First-principles data

Crystal  Symmetry  Method  Result
BiSb3Te4S2  Pm  r2SCAN+D4  directionally averaged hole effective mass (harmonic mean) 0.141 m_0
Ga2CuCaSi  Imm2  r2SCAN  total EPC strength λ 0.317; conduction-electron mean free path at room temperature 13.50 nm
AlGa4N3Sb2  R3m  PBEsol  calculated band-gap energy 0.00 eV
LaZn2Si2  P4/mmm  PET-OMAD-S (machine-learned potential)  elastic stiffness coefficient c44 31.01 GPa; Poisson's ratio (Hill) 0.301; polycrystalline longitudinal sound velocity 4.715 km s⁻¹; polycrystalline transverse sound velocity 2.515 km s⁻¹; θD from the mean sound velocity 319.3 K